EuZnAsF (P4/nmm)
functional: r²SCAN
hull distance: 0.0 meV atom⁻¹
crystal binding energy relative to isolated atoms: 3.92 eV per atom
density ρ: 6.95 g/cc

trigonal strontium calcium sulfide SrCa2S3 (P-3m1, trigonal)
functional: r²SCAN
hull distance: 12 meV atom⁻¹
crystal binding energy relative to isolated atoms: 4.92 eV per atom
density ρ: 2.98 g/cc